DFT results

symmetric Σ25 (430) [001] tilt grain boundary of FCC Rh by DFT (r2SCAN) (remark: not checked against measurements) -> work of separation into two free surfaces 4.06 J m-2
the aqueous oxidation of the Si-H bond of Si(SiH3)3-H (a cluster model of silicon) by H2O2 with NH3, 3 further explicit waters, etchant at 1 mol/L, its parts already together, multistep oxidation by ωB97M-V/SMD//B3LYP-D4 (remark: this method missed its lab check) -> Gibbs free energy of association of the separated reactants into the reactant complex at 25 °C 33.1 kJ mol⁻¹, Gibbs free energy of the first transition state (Si-O bond formation) relative to the separated reactants at 25 °C 68.6 kJ mol⁻¹, Gibbs free energy of the intermediate (adduct) relative to the separated reactants at 25 °C 57.3 kJ mol⁻¹, relative Gibbs energy of the post-reaction complex (25 °C, separated reactants as zero) -376.2 kJ mol⁻¹
the gas-phase dissociative ionization e⁻ + RhOBr2 → RhOBr + Br⁺ + 2 e⁻ by r2SCAN-D4//ωB97X-D3(BJ) (remark: not checked against measurements) -> 0 K thermochemical limit for the reaction 14.60 eV
amorphous Si$_{46}$N$_{32}$C$_{26}$H$_{28}$ (SiCN:H, [H] = 21 at.%), reaction Si-N + H2O → Si-OH + H-N of one molecule with one Si-N bond, single site selected for low E$_{TS}$, d(Si–N) = 1.84 Å, attacked Si bonded to 1 N + 3 C, leaving N to 3 Si, ∠Si–N–Si = 84° and 132° from this bond by PBE0-D3(BJ) on r2SCAN+rVV10 geometries (remark: the glass is a bond-switching model; this glass's gap and easiest reactions may be those of defects) -> theoretical E$_{LUMO}$ − E$_{HOMO}$ at Γ for the starting cell without the molecule 4.65 eV, theoretical supercell band gap at Γ with the unreacted molecule nearby 4.67 eV, theoretical E$_g$(Γ) at the transition state 4.71 eV, theoretical E$_g$(Γ) of the product cell 4.72 eV
OH-terminated amorphous HfO$_2$ (6.7 OH nm⁻²), reaction O-H* + HfCl4 → O-HfCl3* + HCl at a full inhibitor layer of ethanethiol (bound by EtSH + OH* → C2H5S* + H2O; 3.3 per nm²), cell footprint 1.19 nm² by rev-vdW-DF2//r2SCAN+rVV10 (remark: not checked against measurements; one patch of a glass that a learned potential made; the separated products may be too high) -> net reaction energy with reactants and products at infinite separation -0.45 eV
isolated Ni⁰–Ag⁰ atom pair, lowest-energy electronic solution found, vs. two non-interacting atoms by scalar-relativistic PBE0 (remark: not checked against measurements) -> V(r = 0.3 Å) 8315.4 eV, V(r = 0.35 Å) 5589.5 eV, V(r = 0.4 Å) 3879.0 eV, V(r = 0.45 Å) 2789.2 eV, V(r = 0.5 Å) 2034.1 eV, V(r = 0.6 Å) 1061.1 eV
Pb2ZrTiO6 (R3m), Cu on Ti's site by DFT (r2SCAN) (remark: this charge state isn't settled) -> Bader charge on Cu for defect charge state q = +1 1.49 e, Bader charge on Cu for defect charge state q = -1 1.50 e, Bader charge on Cu for defect charge state q = -2 1.26 e, Bader charge on Cu for defect charge state q = -3 0.72 e
HfZrO4 (Pc), Al on Zr's site next to a vacancy of O, an ordered alloy, in its lowest form at each charge by hybrid DFT (HSE06) (remark: not checked against measurements) -> relaxation volume ΔV$_{rel}$ of the 0 charge state -7.1 Å³
the reaction Ni(iPr-amd)2(g) + SiH2Cl2(g) → NiSi(s) + 2 CH3CH(CH3)NCCH2(g) + 2 CH3CN(g) + C2H2(g) + 4 H2(g) + 2 HCl(g), iPr-amd: N,N'-diisopropylacetamidinate by rev-vdW-DF2 (remark: this method missed its lab check, putting depositions too far uphill) -> electronic energy of reaction 9.02 eV, ΔG at 200 °C with each gas at 1 bar 1.19 eV, ΔG at 300 °C with each gas at 1 bar -0.16 eV, ΔG at 400 °C with each gas at 1 bar -1.52 eV
clean Ru(0001), reaction Ru(tmm)(CO)3 → C7H5O3Ru* + H* (by C-H scission; Ru(tmm)(CO)3 = tricarbonyl(trimethylenemethane)ruthenium) at a full inhibitor layer of bis(dimethylamino)dimethylsilane (bound by SiMe2(NMe2)2 → SiC6H17N2* + ½ H2; 1.9 per nm²), cell footprint 1.57 nm² by r2SCAN+rVV10 (remark: an unconfirmed saddle; the inhibitors move aside, over an unknown barrier) -> reacting C-H distance at the transition state 1.56 Å, reacting H-Ru distance at the transition state 1.66 Å, reacting C-Ru distance at the transition state 2.17 Å
Al(C$_2$H$_5$)F on Al/Rh-terminated RhAl(110) by rev-vdW-DF2 (remark: this method missed its lab check) -> ΔE$_{form}$ (ref. Al(s), CH$_4$(g), HF(g), H$_2$(g)) -1.76 eV
gas-phase dissociation AlMe(OSiMe3)⁻ → Al(OSiMe3) + CH3⁻ by ωB97M-V//ωB97X-D3(BJ) (remark: not checked against measurements) -> fragmentation energy at 0 K 2.41 eV
clean Cu(111), Si atom (bonded to 3 H, and to 3 Cu of the surface) of intact adsorbed SiH3, areal coverage of 1.14 per square nanometer by PBEsol ΔSCF on r2SCAN+rVV10 geometries (remark: its lab check passed, but had no case like this) -> Si 2p3/2 core-level binding energy relative to E$_F$ (calibrated against one experimental peak) 99.63 eV
gaseous PCl2(NCO), name: dichloro(isocyanato)phosphine by B2GP-PLYP-D3(BJ)//ωB97X-D3(BJ) (remark: not checked against measurements) -> vertical ionization energy 10.12 eV, IP_ad 9.44 eV, adiabatic electron affinity EA_ad 1.45 eV, anion VDE 3.64 eV
otherwise H-covered 4H-SiC(000$\bar{1}$), reaction C2H4(g) → C2H4* (addition to dangling bonds; one C atom bonds to each site) at two neighbouring top atoms (bare C and bare C), cell cross-section 0.98 nm² parallel to the surface by ωB97M-V//r2SCAN+rVV10 (remark: r2SCAN+rVV10 missed its lab check on barriers; a spin crossing wasn't calculated; a structure isn't fully relaxed; its electronic state is in doubt) -> activation barrier from the adsorbed state 0.07 eV, max(E$_j$ − E$_i$) over all states i and later states j of the reaction path 0.07 eV
OH-terminated amorphous SiO$_2$ (4.1 OH nm⁻²), reaction [C4H12NSi]* + Mo(C6H6)2 → [C4H12NSi]Mo(C6H6)* + C6H6 at a full inhibitor layer of bis(dimethylamino)dimethylsilane (bound by SiMe2(NMe2)2 + H* → SiC4H12N* + C2H7N; 2.1 per nm²), less one molecule per cell,, cell footprint 1.45 nm² by r2SCAN+rVV10 (remark: not checked against measurements; a structure isn't fully relaxed; one patch of a glass that a learned potential made; the reference layer relaxed to a lower form; the slab has a lower form) -> ΔE, separated reactants → adsorbed products 1.44 eV, net reaction energy with reactants and products at infinite separation 1.92 eV
pseudomorphic Ru on Ta(110), 3 monolayers by r2SCAN+rVV10 -> workfunction 4.58 eV, minimum first-layer–substrate Ta distance 2.62 Å, average Bader charge of the first-layer atoms -0.47 e, magnitude of the Hirshfeld spin population N↑ − N↓ per atom in the top layer 0.91 μ_B, E$_d$ − E$_F$ of the surface layer -1.34 eV
Ag 3-mer on clean Si(100) reconstructed p(2×2) with buckled dimers, no reaction with the surface by rev-vdW-DF2 (remark: the same calculation in r2SCAN+rVV10 missed its lab check; may include a change of the surface itself; the heaped form may be barely stable, or a saddle) -> energy of the heaped or upright form less the flat-lying form 1.11 eV
layered h-AlN (constrained to planar sheets), in-plane lattice fixed to that of wurtzite (0001) at +1% biaxial strain by DFT (LDA) (remark: not checked against measurements) -> a 3.119 Å, unit-cell parameter c 4.298 Å
Cl dopant at the O site of amorphous In-Ga-O with cation ratio In:Ga = 1:5, charge +1, as a chloride ion, with Cl bonded to Ga at 2.32 Å, Ga at 2.32 Å, In at 2.78 Å by DFT (r2SCAN) (remark: a learned potential made the glass) -> largest harmonic vibrational wavenumber with only the defect atoms free to move 290 1/cm, net Bader charge of that chlorine atom -0.63 e
sublimation 1/2 Y2(C2H12B2N)6(s) → YB6C6H36N3(g) (C2H12B2N has SMILES [BH3-][N+]([BH3-])(C)C), molecular crystal, space group Pna21, 4 formula units per primitive cell by PBE0-D4//rev-vdW-DF2 (remark: the same calculation in rev-vdW-DF2 missed its lab check on differences between like compounds) -> sublimation energy excluding zero-point and thermal contributions 185.6 kJ mol⁻¹, molar enthalpy of sublimation at T = 298 K, taken as the electronic sublimation energy minus 2RT 180.6 kJ mol⁻¹
interstitial C at the Σ3 (112)[1-10] symmetric tilt grain boundary in CsCl-type RuAl, 4.59 solute atoms per nm² by DFT (r2SCAN) -> shortest C–Ru interatomic distance 1.94 Å, shortest C–Al interatomic distance 2.03 Å, Bader partial charge on the C solute -1.59 e, expansion normal to the boundary relative to the clean boundary 0.30 Å
hydroxylated α-Al$_2$O$_3$(0001) surface with 15.3 bridging OH groups per nm², C atom (in C2F3O2; bonded to 3 F and C) of the adsorbed product of the step OH* + CF3COOH → O2CCF3* + H2O, areal coverage of 0.73 per square nanometer by r2SCAN+rVV10 (remark: the product may have lower forms) -> minimum C–F bond length 1.33 Å, longest C–F bond length 1.35 Å, d_C-C 1.57 Å, height relative to the topmost heavy atom of the surface before adsorption 2.6 Å
clean (10$\bar{1}$0) surface of GaN following HCl adsorption to a coverage of 6.1 molecules/nm², simulation cell with a 0.99 nm² cross-section parallel to the surface by r2SCAN+rVV10 -> Q$_{Bader}$ (mean, before modification) of surface N that ends up bonded to 1 added H -1.59 e, Q$_{Bader}$ (mean, after modification) of surface N bonded to 1 added H -1.51 e, d$_{bb}$(N–Ga), mean over intact back bonds, before modification, surface N bonded to 1 added H 1.858 Å, mean bond distance from surface N carrying 1 added H to its back-bonded Ga neighbors, intact bonds, after modification 1.937 Å